formula	space group	system	functional	remark	result
amorphous indium gallium zinc oxide with an atomic ratio of In:Ga:Zn = 2:3:1	-	O atom (bonded to 2 In and 2 Ga; 2.85 Å from the defect) at interstitial H (charge -1; as H on metal; nearest metals In at 1.8 Å, In at 2.1 Å, Ga at 2.9 Å, In at 3.0 Å and Ga at 3.4 Å)	r²SCAN	not checked against measurements; a learned potential made the glass; usually not the lowest form at this charge; without the cell's charged background, about 0.2 eV higher per unit of positive charge; with the core hole its sign may differ	initial-state ΔBE(O 1s) vs. the O mean in the defect-free film -0.09 eV; O 1s binding energy shift in the initial-state approximation, relative to the same atom without the defect -0.17 eV
electron-induced loss of a singly charged hydrogen cation from gas-phase C₄H₂ leaving neutral CHCCC and 2 free electrons	-	parent molecule: butadiyne	CCSD(T)//ωB97X-D3(BJ)	-	Eth (thermochemical, 0 K) 19.30 eV
amorphous InGaZnO₄ with a surface OH density of 6.9 nm⁻²	-	O atom (in C6H17N2OZr; bonded to H and Zr, and to Zn of the surface; accepting an H bond from O, donating an H bond to O) of the adsorbed product of the step O-Zr(NEtMe)3* + H2O → O-Zr(NEtMe)2(OH)* + HNEtMe (earlier: Zr(NEtMe)4 binds at O-H and loses NEtMe as HNEtMe), coverage 0.86 × 10¹⁴ cm⁻²	r2SCAN on r2SCAN+rVV10 geometries	one small patch, and a learned potential made the glass; the surface is metastable, as it has a lower form; the product may have lower forms	Bader effective charge of oxygen in the ground state -1.37 e; QTAIM charge of O in the presence of the core hole, including the hole's charge -0.85 e; Bader electron gain ΔN of the adsorbate in response to core ionization (overestimates the transferred charge) 0.27
amorphous indium gallium oxide with an atomic In:Ga ratio of 1:1	-	In atom (bonded to 5 O at 2.07 to 2.30 Å), non-defective cell, melt-quench realization 1	LAK on r2SCAN geometries	such values missed their lab check, which had only other elements; a learned potential made the glass	indium-115 quadrupolar coupling C_Q -203 MHz
TiN	Fm-3m	free-standing 1.06 nm thick (100) film, 5 atomic layers, 300 K, current along [011]	RPBE on rescaled r2SCAN geometries	not checked against measurements	Sharvin conductance per width GSh/W at a Fermi-level offset of -0.2 eV 16.1 G₀/nm; Sharvin conductance per width GSh/W at a Fermi-level offset of -0.1 eV 16.8 G₀/nm; Sharvin conductance per width GSh/W at a Fermi-level offset of +0.1 eV 17.4 G₀/nm; Sharvin conductance per width GSh/W at a Fermi-level offset of +0.2 eV 17.6 G₀/nm
platinum silicide	Pnma	Bᵢ	LAK + defect scattering theory	not checked against measurements; the crystal distorts easily, so it may depend on the cell; a host atom left its site as it relaxed; another form has nearly the same energy	orientationally averaged specific residual resistivity (dilute limit) 36.9 μΩ cm per at.%
(100)-oriented germanium (2×1 surface, 1 OH + 1 H on each dimer, all OH on one side of the dimer row)	-	etch step (*Ge)2(*GeH)Ge(OH) + HCl(g) → (*Ge)2(*GeH)GeCl + H2O(g) (HCl replacing OH), at the Ge that starts bonded to O at 1.80, Ge at 2.44, Ge at 2.45 and Ge at 2.52 Å, whose 1.80 Å bond breaks, 1.28 nm² cell	RPBE//r2SCAN+rVV10	r2SCAN+rVV10 missed its lab check on barriers; a higher saddle may lie on the way; the saddle covers only a later part of the step; the saddle covers only part of the step	activation energy of the reverse reaction starting from the adsorbed products 0.58 eV
H₂O₂-mediated cleavage of the Ti–N bond in aqueous solution (O–O bond preserved, oxidised titanium nitride surface modelled as a Ti(OH)₃-NHTi(OH)₃ cluster)	-	3 additional explicit waters, etchant concentration 1 mol/L, via initial coordination of the entering group to the metal	r2SCAN-D4/SMD//B3LYP-D4	this method missed its lab check; the change with temperature is unreliable; the metal has fewer neighbors than in many solids, so may react far more easily than its film; the metal may hold too few waters; ωB97M-V's barriers on metals are below measured ones; forms with a further bridge, which can be much lower, were left out	common logarithm of the transition-state theory (TST) rate per bond per second in 1 molar etchant at 80 °C 6.6
a-Hf₀.₅Zr₀.₅O₂/a-SiO₂ interface with a nearby oxygen vacancy	-	5.6 Å from interface 1 in a-Hf₀.₅Zr₀.₅O₂, coordinated by 3 Zr	HISS	one site in one model; not converged with the cell's size; a lower structure may be missing; the same calculation in HSE06 missed its lab check	Fermi level above the amorphous Hf₀.₅Zr₀.₅O₂ VBM at which charge states +2 and +1 have equal formation energy 4.70 eV
a shorted capacitor of tetragonal (P4mm) PbTiO3 (001) between RuO2-ended SrRuO3(001) electrodes	-	17 cation planes thick, ending in PbO, at -2% biaxial strain, cubic perovskite SrRuO3 strained to fit the film, abrupt single-domain model, planes counted from the interface that the polarization points away from	r2SCAN+rVV10	not checked against measurements	Fermi-level density of states of cation layer 13 0.00021 per eV per cation; Fermi-level density of states of cation layer 14 0.011 per eV per cation; Fermi-level density of states of cation layer 15 0.0041 per eV per cation; Fermi-level density of states of cation layer 16 0.21 per eV per cation; Fermi-level density of states of cation layer 17 0.13 per eV per cation
reaction Ru(tmm)(CO)3* → Ru(CO)3* + tmm* on Ru(0001) precovered with 5.0 O per nm²	-	1.59 nm² cell, tmm: trimethylenemethane	harmonic transition-state theory on r2SCAN+rVV10//rev-vdW-DF2	the same calculation in rev-vdW-DF2 missed its lab check on clean surfaces' barriers; DFT didn't follow the whole path; may be too fast, as any rise to the separated fragments isn't counted	log10 of the rate constant of the forward reaction in s⁻¹ at 200 °C 6.9; log10 of the rate constant of the forward reaction in s⁻¹ at 300 °C 7.9; log10 of the rate constant of the forward reaction in s⁻¹ at 400 °C 8.6; log₁₀ of the reaction probability per gas-surface collision at 300 °C, without blocking by the layer 0.0
bare W(110)	-	CF3COOH adsorbed, 1.13 nm² cell	RPBE//r2SCAN+rVV10	not checked against measurements	molecular E_ads, negative for exothermic adsorption -0.88 eV
clean wurtzite ZnO(101̄0)	-	surface Zn atom (bonded to 3 O, and to N of the adsorbate; 0.1 Å below the adsorbate-free surface's top heavy atom; one of 2 alike) beside the adsorbed product of the step Hf(NEtMe)4 → Hf(NEtMe)3* + NEtMe*, coverage 0.75 × 10¹⁴ cm⁻²	HSE06 ΔSCF on r2SCAN+rVV10 geometries	its lab check passed, but had no case like this; its calibration, in a metal, may not carry over; the product may have lower forms	Zn 2p3/2 binding energy (referenced to the vacuum level of the adsorbate-free surface, calibrated to one measured line) 1026.53 eV
α-quartz SiO2	P3221	vacancy of O next to a vacancy of Si, charge 0, atom: Si with 4 O at 1.61 to 1.69 Å, 1.4 Å from the defect	HSE06 ΔSCF on r2SCAN geometries	such values missed their lab check; the pair came apart as it relaxed; the frozen core may make Si's shifts 10 to 20% too large	Si 2p core-level shift (CLS) referenced to the ideal bulk crystal 0.58 eV
reaction Pt(CH₃)₂* + H* → Pt(CH₃)* + CH₄* on the Pt(111) surface	-	-	rev-vdW-DF2	-	Pt-C bond length in the transition state (breaking bond) 2.22 Å; C-H separation at the saddle point for the nascent bond 1.49 Å; imaginary frequency of the transition state (magnitude, rigid slab) 1005 1/cm; net atomic Bader charges summed over the adsorbate in the transition state 0.26 e; zero-point energy correction to the forward activation energy 0.00 eV
an O vacancy with added 2 F near the interface of amorphous HfO2 on amorphous InGaZn4O7	-	2.7 Å into the amorphous InGaZn4O7 from interface 1	HSE	one site in one model; includes a wider rearrangement of the stack; a lower structure may be missing; not checked against measurements	binding energy of 2 F relative to free atoms (positive = bound), with the Fermi level at the valence band maximum of amorphous InGaZn₄O₇ 3.88 eV; binding energy against dissociation into 2 free F atoms (positive = bound), at EF = EV + Eg/2 of amorphous InGaZn₄O₇ 6.36 eV; energy released on binding 2 free F atoms, for EF = E_CBM of amorphous InGaZn₄O₇ 8.83 eV